We ran r2SCAN molecular dynamics on one impact of a neutral 8 eV He atom on clean W(100) surface (0° off-normal, 0 K slab, initial line of flight 1.63 Å from W in the top layer and 1.06 Å from W at z = 1.5 Å, depth z positive into the slab from the outermost host atom) (remark: one trajectory, not a mean) and found that its gain in potential energy (at 23.4 fs) is 6.80 eV, its gain in potential energy (at 26.6 fs) is 6.26 eV, its gain in potential energy (at 39.5 fs) is 3.91 eV, its gain in potential energy (at 48.3 fs) is 1.43 eV, its gain in potential energy (at 52 fs) is 0.84 eV and its gain in potential energy (at 59.2 fs) is 0.58 eV.
When one impact of a neutral 4 eV Xe atom on bare Pt(111) (incident at 45° from the normal, on a line that passes 1.71 Å from Pt at the top and 0.47 Å from Pt at the top, slab at 0 K, depths below the host's highest atom, negative above it) is calculated with r2SCAN molecular dynamics (remark: one trajectory, not a mean), the gain in potential energy (at 472.2 fs) is 0.59 eV.
We ran r2SCAN molecular dynamics on the recoil ejection of Br from the surface of Si(111) with singly terminated top-layer atoms (7.8 per nm² carrying Br instead of H, any others keeping H) (outermost Br atom with 1 Br-Si bond to the surface, 4.803 eV recoil along the outward surface normal, 1.15 nm² cell, 0 K, single trajectory) and found that its gain in potential energy (at 16.26 fs) is 0.84 eV, its gain in potential energy (at 35.26 fs) is 1.82 eV, its gain in potential energy (at 54.24 fs) is 2.67 eV, its gain in potential energy (at 82.06 fs) is 3.56 eV and its gain in potential energy (at 117.83 fs) is 4.02 eV.
We ran r2SCAN molecular dynamics on the recoil ejection of HfF from the surface of initially bare monoclinic HfO2(-111), then modified (O replaced by 2 F: 0.8 per nm²) (kick along the outward normal to the group HfF as a whole with ligands that it shared with its neighbours, which has 5 Hf-O, 1 Hf-F and 1 F-Hf bonds to the surface and whose Hf lies 1.23 Å below the highest atom, 1.31 nm² cell at 0 K, one trajectory after a recoil of 19.28 eV) (remark: may be off, as the trajectory didn't conserve energy well) and found that its gain in potential energy (at 146.69 fs) is 13.03 eV, its gain in potential energy (at 186.24 fs) is 13.02 eV, its gain in potential energy (at 226.66 fs) is 13.85 eV, its gain in potential energy (at 275.3 fs) is 13.24 eV and its gain in potential energy (at 327.47 fs) is 13.88 eV.
We ran r2SCAN molecular dynamics on one impact of a neutral 25 eV Xe atom on single MoS$_2$ sheet (incidence ⊥ surface, two top-layer S atoms 1.44 and 1.89 Å off the incident axis, slab T = 0 K, depth from the top host atom (+ below, − above)) (remark: one trajectory, not a mean) and found that its gain in potential energy (at 65.5 fs) is 15.89 eV, its gain in potential energy (at 108 fs) is 19.90 eV, its gain in potential energy (at 184.4 fs) is 12.27 eV, its gain in potential energy (at 205.6 fs) is 9.06 eV, its gain in potential energy (at 226.4 fs) is 6.00 eV and its gain in potential energy (at 265.9 fs) is 9.09 eV.
We ran r2SCAN molecular dynamics on the recoil ejection of GeH from the surface of Ge(110), with one H on each top Ge atom (kick along the outward normal to the group GeH as a whole, which has 3 Ge-Ge bonds to the surface and whose Ge lies 1.26 Å below the highest atom, 1.36 nm² cell at 0 K, one trajectory after a recoil of 8.827 eV) and found that its gain in potential energy (at 10.6 fs) is 0.73 eV, its gain in potential energy (at 22.31 fs) is 2.14 eV, its gain in potential energy (at 35.15 fs) is 3.69 eV, its gain in potential energy (at 50.46 fs) is 4.84 eV, its gain in potential energy (at 70.26 fs) is 5.73 eV and its gain in potential energy (at 92.3 fs) is 5.56 eV.
We ran r2SCAN molecular dynamics on the recoil ejection of As from the surface of adsorbate-free GaAs(110) (kick 25° from the outward normal at a random open azimuth to the As atom, which has 3 As-Ga bonds to the surface and is outermost, 1.35 nm² cell at 0 K, one trajectory after a recoil of 9.215 eV) and found that its gain in potential energy (at 123.11 fs) is 5.62 eV, its gain in potential energy (at 159.6 fs) is 6.09 eV and its gain in potential energy (at 194.37 fs) is 6.36 eV.
When one impact of a neutral 25 eV Ar atom on a-SiO$_2$ surface at a free OH coverage of 1.4 per nm² (incident along the normal, on a line that passes 1.52 Å from O 3.6 Å below the top and 1.12 Å from O 6.3 Å below the top, slab at 0 K, depths below the host's highest atom, negative above it) is calculated with r2SCAN molecular dynamics (remark: the total energy wasn't well conserved; one trajectory, not a mean; a learned potential made the glass), the gain in potential energy (at 517.5 fs) is 2.63 eV and the gain in potential energy (at 558 fs) is 2.27 eV.
We ran r2SCAN molecular dynamics on the recoil ejection of Cu from the surface of clean Cu(110) surface (4.723 eV of kinetic energy imparted along the outward normal to the outermost Cu, bound to the surface by 7 Cu–Cu bonds, 0.72 nm² supercell at 0 K, one MD run) and found that its gain in potential energy (at 154.33 fs) is 4.23 eV.
We ran r2SCAN molecular dynamics on the recoil ejection of Al from the surface of clean Al(111) surface (kick 25° from the outward normal at a random open azimuth to the Al atom, which has 9 Al-Al bonds to the surface and is outermost, 0.83 nm² cell at 0 K, one trajectory after a recoil of 5.38 eV) and found that its gain in potential energy (at 10.12 fs) is 0.39 eV, its gain in potential energy (at 19.36 fs) is 0.87 eV, its gain in potential energy (at 29.1 fs) is 1.27 eV, its gain in potential energy (at 39.37 fs) is 1.72 eV, its gain in potential energy (at 50.34 fs) is 2.22 eV and its gain in potential energy (at 62.27 fs) is 2.73 eV.
When the recoil ejection of SiF3 from the surface of Si0.5Ge0.5(100)-(2×1), with one H on each dimer atom, then modified (added HF: 3.3 per nm²) (kick along the outward normal to the group SiF3 as a whole, which has 1 Si-Ge bond to the surface and whose Si lies 1.40 Å below the highest atom, 1.22 nm² cell at 0 K, one trajectory after a recoil of 4.517 eV) is calculated with r2SCAN molecular dynamics, the gain in potential energy (at 16.3 fs) is 0.50 eV, the gain in potential energy (at 34.3 fs) is 1.31 eV, the gain in potential energy (at 55.3 fs) is 2.04 eV, the gain in potential energy (at 80.8 fs) is 2.66 eV, the gain in potential energy (at 115.3 fs) is 3.19 eV and the gain in potential energy (at 164.8 fs) is 3.64 eV.
We ran r2SCAN molecular dynamics on one impact of a neutral 25 eV Ar atom on clean Mo(110) surface (0° off-normal, 0 K slab, initial line of flight 0.87 Å from Mo in the top layer and 0.84 Å from Mo at z = 2.1 Å, depth z positive into the slab from the outermost host atom) (remark: one trajectory, not a mean) and found that its gain in potential energy (at 151.4 fs) is 10.02 eV and its gain in potential energy (at 319.4 fs) is 5.90 eV.